Relaxed structures from a DFT study of the reaction N-Ti(NEtMe)3* + NH3 → N-Ti(NH2)(NEtMe)2* + HNEtMe (co-reactant's ligand exchange; following N-H* + Ti(NEtMe)4 → N-Ti(NEtMe)3* + HNEtMe; the grafted Ti is bonded to one N of the surface) on TiN(111), with a full layer of NH in the places of the next N

They can include metastable forms and reference structures, such as a clean host or a free molecule. Learned potentials proposed many of the starting structures, and made any amorphous part.

A molecule (C12H32N4Ti), relaxed in r2SCAN+rVV10:
49
C12H32N4Ti
Ti -0.175 0.329 -0.033
C 1.492 -2.979 -1.755
C 0.397 -1.941 -1.993
N 0.696 -0.633 -1.445
C 1.743 0.074 -2.154
H 2.432 -2.69 -2.228
H 1.675 -3.099 -0.685
H 1.198 -3.947 -2.166
H -0.536 -2.294 -1.548
H 0.215 -1.853 -3.077
H 1.837 1.095 -1.772
H 2.726 -0.402 -2.045
H 1.527 0.142 -3.232
C -1.642 -2.084 2.632
C -1.35 -1.957 1.138
N -1.693 -0.672 0.555
C -3.104 -0.37 0.56
H -1.312 -3.056 3.003
H -2.708 -1.994 2.84
H -1.117 -1.306 3.188
H -0.278 -2.135 0.975
H -1.874 -2.762 0.595
H -3.29 0.548 0.001
H -3.505 -0.223 1.572
H -3.686 -1.178 0.094
C 2.816 -0.994 2.184
C 2.487 0.295 1.434
N 1.071 0.604 1.398
C 0.548 1.098 2.655
H 2.488 -0.952 3.223
H 2.323 -1.843 1.705
H 3.893 -1.179 2.182
H 2.852 0.207 0.407
H 3.034 1.134 1.892
H -0.522 1.308 2.567
H 1.046 2.033 2.953
H 0.67 0.385 3.482
C -0.979 2.69 -3.041
C -1.61 2.013 -1.826
N -0.794 2.038 -0.623
C -0.573 3.358 -0.082
H -1.628 2.59 -3.913
H -0.821 3.756 -2.868
H -0.015 2.235 -3.274
H -1.822 0.965 -2.077
H -2.587 2.48 -1.618
H -0.057 3.287 0.875
H 0.04 3.991 -0.739
H -1.525 3.885 0.081

A slab (C9H35N51O12Ti49), relaxed in r2SCAN+rVV10 with the first 48 atoms held:
156
Lattice="10.3475 0 0 -5.1737 8.9612 0 0 0 27.5" pbc="T T F"
O 1.725 0 6
O 6.898 0 6
O -0.862 1.494 6
O 4.311 1.494 6
O 1.725 2.987 6
O 6.898 2.987 6
O -0.862 4.481 6
O 4.311 4.481 6
O -3.449 5.974 6
O 1.725 5.974 6
O -0.862 7.468 6
O 4.312 7.468 6
Ti 3.449 0 6.95
Ti 8.623 0 6.95
Ti 0.862 1.494 6.95
Ti 6.036 1.494 6.95
Ti -1.725 2.987 6.95
Ti 3.449 2.987 6.95
Ti 0.862 4.481 6.95
Ti 6.036 4.481 6.95
Ti -1.725 5.974 6.95
Ti 3.449 5.974 6.95
Ti -4.311 7.468 6.95
Ti 0.862 7.468 6.95
N 0 0 8.169
N 5.174 0 8.169
N 2.587 1.494 8.169
N 7.761 1.494 8.169
N 0 2.987 8.169
N 5.174 2.987 8.169
N -2.587 4.481 8.169
N 2.587 4.481 8.169
N 0 5.974 8.169
N 5.174 5.974 8.169
N -2.587 7.468 8.169
N 2.587 7.468 8.169
Ti 1.725 0 9.389
Ti 6.898 0 9.389
Ti -0.862 1.494 9.389
Ti 4.311 1.494 9.389
Ti 1.725 2.987 9.389
Ti 6.898 2.987 9.389
Ti -0.862 4.481 9.389
Ti 4.311 4.481 9.389
Ti -3.449 5.974 9.389
Ti 1.725 5.974 9.389
Ti -0.862 7.468 9.389
Ti 4.312 7.468 9.389
N 3.448 0.001 10.61
N 8.623 0.002 10.61
N 0.864 1.494 10.611
N 6.034 1.496 10.612
N -1.724 2.987 10.611
N 3.451 2.988 10.612
N 0.865 4.48 10.61
N 6.036 4.479 10.612
N -1.726 5.972 10.609
N 3.45 5.974 10.611
N 0.862 7.47 10.609
N 6.035 7.466 10.611
Ti 5.177 0.002 11.833
Ti 10.346 0 11.832
Ti 2.591 1.5 11.836
Ti 7.756 1.494 11.833
Ti 0.004 2.989 11.83
Ti 5.175 2.989 11.84
Ti -2.59 4.485 11.836
Ti 2.585 4.476 11.837
Ti 0.001 5.975 11.827
Ti 5.18 5.969 11.836
Ti -2.587 7.465 11.828
Ti 2.585 7.47 11.827
N -0.857 1.49 13.046
N -0.857 4.483 13.043
N 1.718 5.976 13.042
N -0.862 7.461 13.041
N 4.31 7.476 13.043
N -3.455 8.957 13.043
N 6.892 0.009 13.058
N 4.316 1.502 13.052
N 1.737 2.988 13.064
N 6.89 2.989 13.053
N 4.317 4.472 13.055
N 6.892 5.962 13.064
Ti -1.717 2.978 14.243
Ti 3.449 5.987 14.236
Ti -1.73 8.956 14.237
Ti 8.617 0.01 14.302
Ti 0.874 1.496 14.296
Ti 6.023 1.502 14.311
Ti 3.466 2.994 14.328
Ti 0.867 4.483 14.291
Ti 6.033 4.464 14.334
Ti -1.726 5.97 14.283
Ti 0.858 7.471 14.284
Ti 6.036 7.461 14.295
N 2.588 1.472 15.332
N 7.778 1.497 15.327
N -0.004 2.989 15.349
N 5.155 5.985 15.332
N -2.582 7.471 15.346
N 2.587 7.463 15.346
N -0.016 8.957 15.349
N -2.571 4.464 15.359
N 2.591 4.503 15.353
N -0.001 5.975 15.364
N -5.171 8.959 15.36
N 5.175 2.989 15.473
H 2.753 1.356 16.325
H 7.669 1.693 16.321
H -2.374 4.359 16.347
H 2.646 4.711 16.343
H 4.982 5.914 16.329
H -0.178 8.91 16.347
H -0.002 0.003 16.376
H -0.039 2.97 16.363
H -0.003 5.979 16.38
H -2.575 7.515 16.36
H 2.586 7.453 16.361
H 2.145 3.166 17.325
H 6.869 5.625 17.305
Ti 5.223 2.976 17.406
H 6.258 0.113 17.757
H 7.992 0.361 17.923
H 1.62 1.709 18.145
N 6.821 2.11 18.135
H 5.821 6.754 18.141
C 2.325 2.551 18.206
C 6.262 5.747 18.202
H -1.141 8.283 18.236
C 7.01 0.682 18.306
N 3.709 2.108 18.27
H 7.95 3.861 18.346
N 5.248 4.711 18.309
H 2.588 5.617 18.258
H 8.847 2.374 18.597
H 3.684 6.955 18.619
H -2.789 8.689 18.722
C 7.878 2.865 18.793
C 3.251 6.035 19.02
C -1.745 8.709 19.042
H 2.053 3.129 19.104
H 6.921 5.744 19.085
H 6.955 0.373 19.36
C 3.89 1.167 19.372
C 4.335 5.027 19.405
H 4.94 1.147 19.665
H 3.863 4.111 19.764
H 2.642 6.303 19.887
H -1.652 8.058 19.915
H 4.914 5.432 20.25
H 3.332 1.531 20.251
C 7.679 3.025 20.297
H 6.748 3.561 20.49
H -1.842 3.587 20.741
H 7.627 2.057 20.799

A slab (C9H35N51O12Ti49), relaxed in r2SCAN+rVV10 with the first 48 atoms held:
156
Lattice="10.3475 0 0 -5.1737 8.9612 0 0 0 27.5" pbc="T T F"
O 1.725 0 6
O 6.898 0 6
O -0.862 1.494 6
O 4.311 1.494 6
O 1.725 2.987 6
O 6.898 2.987 6
O -0.862 4.481 6
O 4.311 4.481 6
O -3.449 5.974 6
O 1.725 5.974 6
O -0.862 7.468 6
O 4.312 7.468 6
Ti 3.449 0 6.95
Ti 8.623 0 6.95
Ti 0.862 1.494 6.95
Ti 6.036 1.494 6.95
Ti -1.725 2.987 6.95
Ti 3.449 2.987 6.95
Ti 0.862 4.481 6.95
Ti 6.036 4.481 6.95
Ti -1.725 5.974 6.95
Ti 3.449 5.974 6.95
Ti -4.311 7.468 6.95
Ti 0.862 7.468 6.95
N 0 0 8.169
N 5.174 0 8.169
N 2.587 1.494 8.169
N 7.761 1.494 8.169
N 0 2.987 8.169
N 5.174 2.987 8.169
N -2.587 4.481 8.169
N 2.587 4.481 8.169
N 0 5.974 8.169
N 5.174 5.974 8.169
N -2.587 7.468 8.169
N 2.587 7.468 8.169
Ti 1.725 0 9.389
Ti 6.898 0 9.389
Ti -0.862 1.494 9.389
Ti 4.311 1.494 9.389
Ti 1.725 2.987 9.389
Ti 6.898 2.987 9.389
Ti -0.862 4.481 9.389
Ti 4.311 4.481 9.389
Ti -3.449 5.974 9.389
Ti 1.725 5.974 9.389
Ti -0.862 7.468 9.389
Ti 4.312 7.468 9.389
N 3.448 0 10.609
N 8.623 0.002 10.609
N 0.864 1.494 10.61
N 6.034 1.495 10.611
N -1.724 2.987 10.611
N 3.451 2.988 10.611
N 0.865 4.481 10.609
N 6.037 4.479 10.61
N -1.726 5.973 10.609
N 3.45 5.975 10.611
N -4.312 7.467 10.611
N 0.862 7.47 10.608
Ti -0.001 0.002 11.832
Ti 5.177 0.002 11.835
Ti 2.591 1.498 11.834
Ti 7.754 1.493 11.833
Ti 0.004 2.988 11.829
Ti 5.177 2.988 11.837
Ti -2.589 4.487 11.836
Ti 2.585 4.478 11.834
Ti 0.001 5.974 11.826
Ti 5.179 5.967 11.836
Ti -2.587 7.465 11.83
Ti 2.584 7.472 11.828
N -0.856 1.49 13.046
N -0.858 4.484 13.043
N 1.718 5.976 13.042
N -0.863 7.463 13.043
N 4.31 7.476 13.042
N -3.455 8.958 13.046
N 6.892 0.011 13.061
N 4.317 1.5 13.05
N 1.735 2.987 13.059
N 6.89 2.988 13.053
N 4.318 4.472 13.051
N 6.893 5.962 13.064
Ti -1.716 2.981 14.242
Ti 3.447 5.986 14.236
Ti -1.734 8.958 14.245
Ti 8.617 0.01 14.3
Ti 0.876 1.496 14.302
Ti 6.022 1.5 14.319
Ti 3.465 2.995 14.309
Ti 0.866 4.485 14.29
Ti 6.033 4.462 14.333
Ti -1.727 5.97 14.285
Ti 0.859 7.47 14.282
Ti 6.035 7.46 14.293
N 2.584 1.478 15.327
N 7.778 1.499 15.327
N -0.003 2.99 15.348
N 2.592 4.499 15.346
N 5.154 5.983 15.329
N -2.583 7.47 15.349
N 2.588 7.463 15.344
N -2.572 4.465 15.36
N 0 5.975 15.364
N -0.019 8.958 15.357
N 5.174 8.959 15.359
N 5.176 2.989 15.469
H 2.808 1.46 16.319
H 7.705 1.706 16.321
H 2.643 4.655 16.346
H 4.973 5.905 16.322
H 0.002 0.004 16.375
H -0.019 2.984 16.363
H -2.393 4.348 16.351
H -0.004 5.978 16.379
H 2.609 7.439 16.359
H -2.576 7.511 16.363
H -0.188 8.858 16.352
H 6.832 5.602 17.345
Ti 5.194 2.952 17.398
H 6.572 0.114 17.486
H 2.21 3.442 17.732
H 1.57 1.82 17.958
H 8.162 0.499 18.114
N 3.672 1.982 18.149
N 6.793 2.105 18.15
H 5.739 6.74 18.107
H 2.551 5.699 18.216
C 6.182 5.738 18.21
C 7.086 0.685 18.261
C 2.337 2.527 18.312
N 5.175 4.692 18.291
H 4.654 0.15 18.392
H 2.909 0.072 18.542
H 7.783 3.914 18.518
H 3.661 6.981 18.711
C 3.792 0.683 18.797
H 8.761 2.48 18.757
C 7.752 2.897 18.913
C 3.197 6.044 19.028
H 6.798 5.756 19.123
H 6.814 0.269 19.242
H 2.103 2.763 19.36
C 4.245 4.987 19.38
H 3.745 4.07 19.691
H 2.564 6.263 19.892
C 3.942 0.757 20.314
H 4.818 5.336 20.254
C 7.453 2.962 20.407
H 4.836 1.33 20.57
H 6.468 3.406 20.566
H -1.139 8.717 20.742
H 3.082 1.24 20.781
H 7.458 1.968 20.858
H 8.196 3.571 20.927

A slab (C9H35N51O12Ti49), relaxed in r2SCAN+rVV10 with the first 48 atoms held:
156
Lattice="10.3475 0 0 -5.1737 8.9612 0 0 0 27.5" pbc="T T F"
O 1.725 0 6
O 6.898 0 6
O -0.862 1.494 6
O 4.311 1.494 6
O 1.725 2.987 6
O 6.898 2.987 6
O -0.862 4.481 6
O 4.311 4.481 6
O -3.449 5.974 6
O 1.725 5.974 6
O -0.862 7.468 6
O 4.312 7.468 6
Ti 3.449 0 6.95
Ti 8.623 0 6.95
Ti 0.862 1.494 6.95
Ti 6.036 1.494 6.95
Ti -1.725 2.987 6.95
Ti 3.449 2.987 6.95
Ti 0.862 4.481 6.95
Ti 6.036 4.481 6.95
Ti -1.725 5.974 6.95
Ti 3.449 5.974 6.95
Ti -4.311 7.468 6.95
Ti 0.862 7.468 6.95
N 0 0 8.169
N 5.174 0 8.169
N 2.587 1.494 8.169
N 7.761 1.494 8.169
N 0 2.987 8.169
N 5.174 2.987 8.169
N -2.587 4.481 8.169
N 2.587 4.481 8.169
N 0 5.974 8.169
N 5.174 5.974 8.169
N -2.587 7.468 8.169
N 2.587 7.468 8.169
Ti 1.725 0 9.389
Ti 6.898 0 9.389
Ti -0.862 1.494 9.389
Ti 4.311 1.494 9.389
Ti 1.725 2.987 9.389
Ti 6.898 2.987 9.389
Ti -0.862 4.481 9.389
Ti 4.311 4.481 9.389
Ti -3.449 5.974 9.389
Ti 1.725 5.974 9.389
Ti -0.862 7.468 9.389
Ti 4.312 7.468 9.389
N 3.451 0 10.612
N 0.863 1.494 10.61
N 6.034 1.493 10.611
N 3.449 2.99 10.612
N 8.622 2.985 10.609
N 0.864 4.482 10.611
N 6.034 4.481 10.61
N -1.721 5.974 10.609
N 3.449 5.977 10.612
N -4.312 7.467 10.61
N 0.865 7.467 10.612
N 3.446 8.96 10.611
Ti 10.342 0.002 11.829
Ti 2.588 1.493 11.833
Ti 7.761 1.493 11.832
Ti -0.002 2.988 11.826
Ti 5.175 2.987 11.834
Ti -2.585 4.483 11.824
Ti 2.592 4.49 11.842
Ti -0.002 5.979 11.836
Ti 5.169 5.967 11.836
Ti -2.586 7.464 11.822
Ti 2.587 7.466 11.843
Ti 0.004 8.957 11.839
N 1.731 0.003 13.04
N 1.723 2.983 13.044
N 6.897 2.99 13.043
N -0.869 4.482 13.043
N -3.445 5.97 13.041
N 4.307 1.494 13.051
N 9.48 1.487 13.052
N 4.306 4.49 13.066
N 1.73 5.983 13.059
N -0.852 7.466 13.059
N 4.304 7.464 13.052
N 1.73 8.954 13.055
Ti 0.857 4.481 14.247
Ti -4.305 7.482 14.24
Ti 0.856 1.496 14.295
Ti 6.026 1.485 14.258
Ti 3.45 2.994 14.294
Ti 8.616 2.988 14.273
Ti 6.034 4.484 14.282
Ti -1.719 5.973 14.288
Ti 3.454 5.996 14.341
Ti 0.89 7.458 14.316
Ti -1.712 8.958 14.299
Ti 3.442 8.958 14.305
N 0.027 0.006 15.309
N 5.171 0.006 15.346
N 7.749 1.497 15.346
N 0 2.995 15.342
N 5.18 2.984 15.349
N 2.568 4.476 15.336
N -2.592 7.466 15.34
N 2.585 1.497 15.355
N 7.759 4.478 15.363
N 0.002 5.962 15.361
N 5.195 5.992 15.365
N 2.618 7.475 15.48
H 7.595 1.605 16.34
H 2.367 4.498 16.326
H -2.718 7.469 16.345
H 0.129 8.838 16.345
H 5.074 8.812 16.314
H 2.57 1.474 16.369
H 5.225 2.908 16.36
H -0.021 3.02 16.355
H -2.578 4.487 16.378
H 0.005 5.921 16.375
H 5.352 6.026 16.366
H 4.112 4.494 17.105
Ti 2.841 7.505 17.401
H -1.243 7.365 17.52
H 8.948 1.504 17.607
H 0.31 1.35 17.903
H 5.263 1.082 18.027
H 2.039 3.383 18.041
H -3.855 8.296 18.133
N 4.4 8.524 18.069
H 6.997 1.33 18.195
C 3.847 4.588 18.157
N 1.252 8.265 18.246
C 9.67 1.003 18.257
H 3.516 2.456 18.339
N 3.207 5.872 18.373
H 5.574 6.802 18.388
C 6.168 0.701 18.523
C 2.995 3.388 18.575
C -1.123 7.552 18.589
C 5.587 7.872 18.596
H 4.792 4.556 18.731
H 0.641 6.356 18.813
H -1.496 8.555 18.805
C 0.341 7.395 18.981
H -1.743 6.843 19.144
H 6.04 0.875 19.604
H 2.783 3.387 19.646
C 9.471 1.467 19.699
H -0.861 2.559 19.75
H 5.7 7.994 19.683
C 3.105 6.154 19.804
H 2.84 7.198 19.982
H 8.513 1.116 20.087
H 0.443 7.581 20.065
H 2.349 5.533 20.3
H 4.069 5.968 20.299
H -0.088 1.095 20.354

A slab (C9H35N51O12Ti49), relaxed in r2SCAN+rVV10 with the first 48 atoms held:
156
Lattice="10.3475 0 0 -5.1737 8.9612 0 0 0 27.5" pbc="T T F"
O 1.725 0 6
O 6.898 0 6
O -0.862 1.494 6
O 4.312 1.494 6
O 1.725 2.987 6
O 6.898 2.987 6
O -0.862 4.481 6
O 4.312 4.481 6
O -3.449 5.974 6
O 1.725 5.974 6
O -0.862 7.468 6
O 4.312 7.468 6
Ti 3.449 0 6.95
Ti 8.623 0 6.95
Ti 0.862 1.494 6.95
Ti 6.036 1.494 6.95
Ti -1.725 2.987 6.95
Ti 3.449 2.987 6.95
Ti 0.862 4.481 6.95
Ti 6.036 4.481 6.95
Ti -1.725 5.974 6.95
Ti 3.449 5.974 6.95
Ti -4.312 7.468 6.95
Ti 0.862 7.468 6.95
N 0 0 8.17
N 5.174 0 8.17
N 2.587 1.494 8.17
N 7.761 1.494 8.17
N 0 2.987 8.17
N 5.174 2.987 8.17
N -2.587 4.481 8.17
N 2.587 4.481 8.17
N 0 5.974 8.17
N 5.174 5.974 8.17
N -2.587 7.468 8.17
N 2.587 7.468 8.17
Ti 1.725 0 9.389
Ti 6.898 0 9.389
Ti -0.862 1.494 9.389
Ti 4.312 1.494 9.389
Ti 1.725 2.987 9.389
Ti 6.898 2.987 9.389
Ti -0.862 4.481 9.389
Ti 4.312 4.481 9.389
Ti -3.449 5.974 9.389
Ti 1.725 5.974 9.389
Ti -0.862 7.468 9.389
Ti 4.312 7.468 9.389
N 3.451 0 10.61
N 8.622 0.003 10.608
N 0.865 1.494 10.609
N 6.035 1.497 10.611
N -1.725 2.989 10.611
N 3.452 2.987 10.612
N 0.864 4.481 10.611
N 6.034 4.48 10.613
N -1.725 5.973 10.612
N 3.45 5.974 10.612
N -4.311 7.465 10.61
N 0.862 7.469 10.611
Ti 5.176 0.006 11.834
Ti 10.346 0 11.825
Ti 2.587 1.497 11.833
Ti 7.758 1.49 11.832
Ti 0.003 2.986 11.828
Ti 5.175 2.988 11.842
Ti 2.59 4.477 11.835
Ti 7.753 4.482 11.841
Ti 0.002 5.978 11.834
Ti 5.18 5.975 11.838
Ti -2.588 7.468 11.831
Ti 2.589 7.47 11.824
N -0.859 1.489 13.04
N -0.856 4.483 13.044
N 1.72 5.981 13.045
N -0.86 7.462 13.049
N 4.312 7.472 13.043
N -3.453 8.958 13.041
N 6.892 0.009 13.056
N 4.315 1.502 13.052
N 1.736 2.987 13.058
N 6.888 2.987 13.055
N 4.316 4.476 13.056
N 6.893 5.964 13.065
Ti -1.721 2.983 14.243
Ti -1.711 8.953 14.245
Ti 8.626 0.006 14.277
Ti 0.869 1.488 14.278
Ti 6.034 1.519 14.313
Ti 3.459 2.985 14.316
Ti 0.866 4.476 14.298
Ti 6.015 4.475 14.336
Ti -1.73 5.969 14.297
Ti 3.436 5.982 14.25
Ti -4.31 7.465 14.284
Ti 0.86 7.482 14.302
N 2.593 1.476 15.348
N 7.773 1.503 15.348
N -0.007 2.983 15.342
N -2.573 4.466 15.331
N 2.575 4.501 15.324
N -2.585 7.474 15.349
N -0.006 8.954 15.342
N 0.004 0.001 15.36
N 0 5.971 15.355
N 5.152 5.983 15.37
N 2.591 7.472 15.351
N 5.161 3.004 15.469
H 5.115 0.197 16.338
H 2.603 1.249 16.335
H 7.827 4.26 16.32
H 2.763 4.546 16.324
H 7.835 1.497 16.359
H -0.034 2.965 16.355
H 0.023 5.982 16.369
H 5.022 6.101 16.37
H -2.545 7.536 16.361
H 2.614 7.46 16.366
H 5.165 8.956 16.375
H 6.906 5.735 17.176
H 1.96 2.684 17.349
Ti 5.059 3.118 17.396
H -1.268 4.597 17.916
H 1.399 8.756 17.878
H 1.347 4.167 18.053
H 3.088 0.892 18.157
N 5.129 1.328 18.156
C 2.104 3.376 18.178
N 3.445 3.941 18.158
C 7.071 5.391 18.197
H -1.332 6.338 18.209
H 7.225 1.401 18.253
N 6.417 4.105 18.381
H 2.768 5.904 18.448
H -1.045 8.463 18.394
C 6.404 0.711 18.467
C -1.774 5.379 18.49
C 4.002 0.565 18.661
H 4.475 5.637 18.802
C 3.483 5.193 18.905
H 6.602 6.136 18.868
H 1.878 2.853 19.117
H 6.488 0.444 19.529
H -1.563 5.214 19.548
C 6.518 3.692 19.78
H 5.837 2.871 19.996
H 7.532 3.366 20.045
C 3.781 0.688 20.167
H 3.593 1.73 20.433
H 6.259 4.529 20.446
C 3.145 5.059 20.388
H 2.919 0.091 20.477
H 2.115 4.731 20.54
H 4.646 0.341 20.735
H 3.808 4.338 20.869
H 3.262 6.023 20.89

A slab (C9H35N51O12Ti49), relaxed in r2SCAN+rVV10 with the first 48 atoms held:
156
Lattice="10.3475 0 0 -5.1737 8.9612 0 0 0 30" pbc="T T F"
O 1.725 0 6
O 6.898 0 6
O -0.862 1.494 6
O 4.311 1.494 6
O 1.725 2.987 6
O 6.898 2.987 6
O -0.862 4.481 6
O 4.311 4.481 6
O -3.449 5.974 6
O 1.725 5.974 6
O -0.862 7.468 6
O 4.312 7.468 6
Ti 3.449 0 6.95
Ti 8.623 0 6.95
Ti 0.862 1.494 6.95
Ti 6.036 1.494 6.95
Ti -1.725 2.987 6.95
Ti 3.449 2.987 6.95
Ti 0.862 4.481 6.95
Ti 6.036 4.481 6.95
Ti -1.725 5.974 6.95
Ti 3.449 5.974 6.95
Ti -4.311 7.468 6.95
Ti 0.862 7.468 6.95
N 0 0 8.169
N 5.174 0 8.169
N 2.587 1.494 8.169
N 7.761 1.494 8.169
N 0 2.987 8.169
N 5.174 2.987 8.169
N -2.587 4.481 8.169
N 2.587 4.481 8.169
N 0 5.974 8.169
N 5.174 5.974 8.169
N -2.587 7.468 8.169
N 2.587 7.468 8.169
Ti 1.725 0 9.389
Ti 6.898 0 9.389
Ti -0.862 1.494 9.389
Ti 4.311 1.494 9.389
Ti 1.725 2.987 9.389
Ti 6.898 2.987 9.389
Ti -0.862 4.481 9.389
Ti 4.311 4.481 9.389
Ti -3.449 5.974 9.389
Ti 1.725 5.974 9.389
Ti -0.862 7.468 9.389
Ti 4.312 7.468 9.389
N 3.448 0.001 10.61
N 8.623 0.002 10.609
N 0.864 1.494 10.61
N 6.034 1.495 10.612
N -1.724 2.987 10.611
N 3.451 2.988 10.612
N 0.865 4.48 10.611
N 6.036 4.479 10.611
N -1.726 5.972 10.609
N 3.45 5.975 10.612
N 0.862 7.469 10.607
N 6.035 7.466 10.611
Ti 5.177 0.001 11.831
Ti 10.346 0 11.831
Ti 2.59 1.5 11.836
Ti 7.756 1.493 11.832
Ti 0.004 2.988 11.83
Ti 5.175 2.99 11.839
Ti 2.585 4.475 11.837
Ti 7.756 4.486 11.835
Ti 0.001 5.976 11.826
Ti 5.18 5.968 11.836
Ti -2.587 7.465 11.827
Ti 2.584 7.472 11.826
N -0.857 1.489 13.046
N -0.857 4.483 13.042
N 1.718 5.976 13.042
N -0.861 7.461 13.041
N 4.31 7.476 13.043
N -3.455 8.957 13.043
N 6.893 0.01 13.058
N 4.316 1.502 13.05
N 1.737 2.988 13.064
N 6.89 2.989 13.052
N 4.317 4.472 13.055
N 6.892 5.963 13.064
Ti -1.718 2.978 14.242
Ti 3.449 5.988 14.236
Ti -1.729 8.955 14.238
Ti 8.618 0.011 14.303
Ti 0.875 1.497 14.295
Ti 6.023 1.5 14.31
Ti 3.467 2.994 14.327
Ti 0.867 4.482 14.292
Ti 6.032 4.463 14.334
Ti -1.727 5.969 14.282
Ti 0.859 7.47 14.283
Ti 6.037 7.462 14.294
N 2.589 1.472 15.331
N 7.777 1.497 15.327
N -0.004 2.989 15.348
N 5.155 5.985 15.332
N -2.582 7.471 15.346
N 2.587 7.463 15.345
N -0.017 8.956 15.348
N -2.572 4.463 15.358
N 2.591 4.503 15.352
N -0.001 5.974 15.364
N -5.171 8.96 15.36
N 5.175 2.99 15.472
H 2.755 1.357 16.325
H 7.671 1.696 16.321
H -2.377 4.356 16.347
H 2.647 4.707 16.343
H 4.986 5.914 16.329
H -0.173 8.913 16.349
H 0.002 0.004 16.375
H -0.042 2.972 16.363
H -0.004 5.979 16.379
H -2.567 7.514 16.36
H 2.582 7.452 16.36
H 2.145 3.164 17.322
H 6.873 5.625 17.307
Ti 5.224 2.978 17.405
H 6.249 0.114 17.766
H 7.984 0.357 17.912
H 1.621 1.71 18.147
N 6.82 2.111 18.135
H 5.824 6.755 18.139
C 2.326 2.552 18.205
C 6.264 5.748 18.202
H -1.149 8.285 18.24
C 7.008 0.682 18.305
N 3.709 2.11 18.27
N 5.249 4.712 18.308
H 2.586 5.615 18.258
H 7.951 3.859 18.357
H 8.842 2.371 18.616
H 3.686 6.954 18.606
H -2.794 8.694 18.735
C 7.872 2.864 18.803
C 3.252 6.037 19.014
C -1.748 8.713 19.049
H 2.055 3.132 19.102
H 6.92 5.745 19.087
H 6.962 0.375 19.36
C 3.891 1.171 19.374
C 4.335 5.03 19.403
H 4.942 1.149 19.664
H 3.863 4.114 19.763
H 2.647 6.313 19.882
H -1.652 8.063 19.922
H 4.913 5.436 20.248
H 3.336 1.538 20.253
C 7.658 3.025 20.304
H 6.723 3.559 20.486
H 7.602 2.057 20.807
H -1.871 3.59 20.757
